* CuRh4Hf5(110) surface (P4/mmm, No. 123), 4.6 Å thick layer: DFT (PBEsol) surface energy γ 1.75 J/m^2